Simulation summary

Crystal	Symmetry	Theory	Enthalpy of formation [eV per atom]
rhombohedral Pb3Bi2Se6	R-3m	r²SCAN+rVV10	-0.56
monoclinic Na2TiSb2Se6	C2/m	r²SCAN+rVV10	-0.88
orthorhombic NpCr2Ge2	Immm	r²SCAN	-0.35
tetragonal La2RhIr3Sn4	P-4m2	r²SCAN	-0.72
orthorhombic Zr2Ni3Ir3	Pmmm	r²SCAN	-0.61
BaCa7	Fm-3m	r²SCAN	0.02
monoclinic SrBi2F8	C2/m	r²SCAN	-3.04
tetragonal Na5Au3	I4/mcm	r²SCAN	-0.28